{"compound": "amorphous indium gallium oxide with an atomic In:Ga ratio of 1:1", "system": "O atom (bonded to 1 In and 2 Ga; to 2 In and 1 Ga without the defect; 1.44 Å from the defect) at an O vacancy (charge +2; the missing O was bonded to 1 In and 2 Ga; nearest metals Ga at 1.9 Å, Ga at 2.1 Å, In at 2.4 Å, In at 3.4 Å and In at 3.6 Å)", "method": "DFT-r2SCAN", "remark": "not checked against measurements; a learned potential made the glass; without the cell's charged background, about 0.2 eV higher per unit of positive charge; with the core hole its sign may differ", "initial-state O 1s core-level shift (CLS) from the mean O binding energy in the defect-free film [eV]": 0.44, "O 1s BE shift (initial state only, same atom, defective minus pristine) [eV]": 0.90}
{"compound": "HF2⁻-induced splitting of the Si–N bond of the water-solvated silicon nitride cluster SiF3-NHSiH3", "system": "1 M etchant, 6 more waters treated explicitly, associative channel", "method": "ωB97M-V/C-PCM//B3LYP-D4", "remark": "this method missed its lab check", "Gibbs free energy of TS4 (Si–F bond formation) relative to the separated reactants at 25 °C [kJ/mol]": 17.6, "ΔG for forming the fourth intermediate, an adduct, from the isolated reactants at 25 °C [kJ/mol]": -45.5, "Gibbs energy of TS-5 relative to the free reactants, Si-N breaks and H transfer, at 25 °C [kJ/mol]": -19.2, "Gibbs free energy of the product complex relative to the separated reactants at 25 °C [kJ/mol]": -48.5}
{"compound": "Si-O bond cleavage of cluster Si(CH2OH)(OH)2-OSiH3 (modelling a low-k film or a silane monolayer) by aqueous HF with H3O⁺", "system": "associative route in 1 M pre-associated etchant with 3 extra explicit solvent waters", "method": "ωB97M-V/C-PCM//B3LYP-D4", "remark": "this method missed its lab check; the change with temperature is unreliable", "log10 of the reaction rate per bond in 1/s from the Eyring equation at 80 °C with the preassociated etchant complex at 1 M": 3.2}
{"compound": "monoclinic ZrO2", "space_group": "P2_1/c", "system": "substitutional C impurity at the O site, three-coordinate oxygen site, charge state -2, defect density 1 × 10^20 cm^-3, without electron-phonon scattering, orientationally averaged", "method": "PBEsol (partly with r2SCAN force constants) + T-matrix and Boltzmann transport", "remark": "the same calculation in r2SCAN missed its lab check on dopants that give free carriers; the defect's scattering is probably a little low; the host's anharmonic force constants fit less well than usual", "reduction in lattice thermal conductivity at 300 K [%]": 13, "300 K thermal resistivity rise due to defects [m K/kW]": 13}
{"compound": "rhombohedral Bi2Se3", "system": "substitutional Mg impurity at the Bi site", "method": "DD-RSH-CAM", "minimum Mg–Se interatomic distance in charge state -1 [Å]": 2.71, "distance of the Mg atom from the lattice site, charge -1 [Å]": 0.12}
{"compound": "Al(OH)F(H2O)–OAl(OH)2(H2O) + H2O (aqueous Al–O cleavage, Al2O3 cluster model)", "system": "3 extra explicit H2O, pure water, hydrolysis reaction", "method": "r2SCAN-D4/SMD//B3LYP-D4", "remark": "this method missed its lab check; includes the metal's uptake of water; the metal may hold too few waters; forms with a further bridge, which can be much lower, were left out", "G(reactant complex) − G(separated reactants) at 25 °C [kJ/mol]": -30.4, "Gibbs free energy of the product complex relative to the separated reactants at 25 °C [kJ/mol]": -20.4}
{"compound": "amorphous Ga-Zn oxide (Ga:Zn = 5:1)", "system": "Ga atom (bonded to 4 O; 3.59 Å from the defect) at interstitial H (charge -1; as H on metal; nearest metals Ga at 1.5 Å, Zn at 2.2 Å, Ga at 2.7 Å, Ga at 3.0 Å and Ga at 3.3 Å)", "method": "HSE06 on r2SCAN geometries", "remark": "such values missed their lab check; a learned potential made the glass; usually not the lowest form at this charge; includes a lasting rearrangement of the glass", "quadrupole interaction constant C_Q of the ⁷¹Ga nucleus [MHz]": -20.6}
{"compound": "gas-phase reaction SiH[N(CH3)2]3 + AlCl3 → SiCl[N(CH3)2]3 + AlHCl2", "method": "PBE0-D3(BJ)//ωB97X-D3(BJ)", "remark": "not checked against measurements", "298 K reaction enthalpy [kJ/mol]": 25.2}
{"compound": "amorphous indium gallium oxide with an atomic In:Ga ratio of 1:5", "system": "O atom (neighbours Ga at 1.88 Å (which has 5 O), Ga at 1.90 Å (5 O), Ga at 1.97 Å (4 O); 2.43 Å from the defect) at interstitial H (charge -1; as H on metal; nearest metals Ga at 1.6 Å, Ga at 1.7 Å, Ga at 2.7 Å, Ga at 3.1 Å and Ga at 3.1 Å)", "method": "LAK on r2SCAN geometries", "remark": "such values missed their lab check; a learned potential made the glass; usually not the lowest form at this charge", "C_Q (e²qQ/h) of ¹⁷O [MHz]": 5.46, "asymmetry parameter of the nuclear quadrupole interaction": 0.44}
{"compound": "wurtzite GaN", "space_group": "P6_3mc", "system": "substitutional Tc impurity at the Ga site, charge +1, spin 1/2, about Cs symmetry, nucleus: Ga with 4 N at 1.94 to 1.98 Å, 3.26 Å from the atom with the most spin", "method": "DFT-HSE06", "remark": "the isotropic part lacks core polarization", "gallium-69 contact hyperfine constant [MHz]": 46.7, "dipolar hyperfine coupling T(⁶⁹Ga) (A∥ = A_iso + 2T) [MHz]": 4.37}
{"compound": "alpha-Al2O3", "system": "Ge–Ge complex (Ge_Al–Ge_Al), charge +1, spin 1/2, about C3 symmetry, nucleus: Ge with 6 O at 1.87 to 1.94 Å, part of the defect, 2.84 Å from the atom with the most spin", "method": "DFT-HSE06", "remark": "this charge is never the stable one; the isotropic part lacks core polarization", "⁷³Ge isotropic HF parameter a [MHz]": 0.24, "⁷³Ge axial hyperfine parameter b (defined by A∥ = a + 2b) [MHz]": -0.13}
{"compound": "a-Ga2O3", "system": "O atom (bonded to 3 Ga; 3.11 Å from the defect) at an O vacancy holding one H (charge +1; as H on metal; the missing O was bonded to 3 Ga; nearest metals Ga at 1.9 Å, Ga at 2.2 Å, Ga at 2.6 Å, Ga at 2.7 Å and Ga at 2.9 Å)", "method": "DFT-r2SCAN", "remark": "such values missed their lab check; a learned potential made the glass", "C_Q (e²qQ/h) of ¹⁷O [MHz]": 5.17, "asymmetry parameter of the nuclear quadrupole interaction": 0.68}
{"compound": "gaseous TeOF", "system": "name: fluorooxotellurium", "method": "G0W0@ωB97X-D3(BJ)//ωB97X-D3(BJ)", "remark": "not checked against measurements", "binding energy of occupied level 1 counted down from the HOMO, degenerate levels counted once [eV]": 9.4, "binding energy of occupied level 2 counted down from the HOMO, degenerate levels counted once [eV]": 11.5, "binding energy of occupied level 3 counted down from the HOMO, degenerate levels counted once [eV]": 11.5, "binding energy of occupied level 4 counted down from the HOMO, degenerate levels counted once [eV]": 11.8, "binding energy of occupied level 5 counted down from the HOMO, degenerate levels counted once [eV]": 12.6, "binding energy of occupied level 6 counted down from the HOMO, degenerate levels counted once [eV]": 13.0}
{"compound": "amorphous indium zinc oxide with an atomic In:Zn ratio of 2:1", "system": "O atom (neighbours Zn at 1.87 Å (which has 4 O), Zn at 1.90 Å (4 O), Zn at 1.92 Å (4 O); 3.44 Å from the defect) at an O vacancy holding one H (charge -1; as H on metal; the missing O was bonded to 3 In; nearest metals In at 1.8 Å, In at 2.0 Å, In at 3.0 Å, In at 3.5 Å and Zn at 3.5 Å)", "method": "LAK ΔSCF on r2SCAN geometries", "remark": "not checked against measurements; a learned potential made the glass; it may ionize in a larger cell; metals trap two of the electrons, and in HSE06 such forms are almost never as stable as charge +1; includes a lasting rearrangement of the glass; without the cell's charged background, about 0.2 eV higher per unit of positive charge", "O 1s binding energy relative to the average for oxygen in the defect-free film [eV]": -0.57}
{"compound": "an O vacancy holding one H in amorphous In-Ga-Mg oxide (In:Ga:Mg = 1:1:1)", "system": "mean over sites, Fermi level at the conduction band minimum, against ½O2 and ½H2", "method": "HISS", "remark": "a learned potential made the glass; not checked against measurements", "charged-state formation energy (q = +1) [eV]": 4.18}
{"compound": "Er-doped polar orthorhombic ZrO2 (Pca2₁) with Er on 6.25% of cation sites and charge-compensating vacancies on 1.56% of O sites", "system": "(111) epitaxial film, biaxial strain of -2%, alloy modelled by one Zr30Er2O63 SQS, spatially uniform switching where the spacer layers turn polar and the polar layers turn into spacers", "method": "HSE06 on r2SCAN+rVV10 geometries", "remark": "4f levels left out", "calculated energy band gap (at the transition state) [eV]": 5.08}